Formula  Space group  Method  C44 [GPa]  ν_VRH  Longitudinal wave speed c_L in a polycrystal [km/s]  v_t (polycrystal) [km/s]  θ_D from elastic constants [K]
Ta4Mo3 intermetallic  R-3m  MACE-MPA-0 (machine-learned potential)  113.2  0.351  5.181  2.483  323.6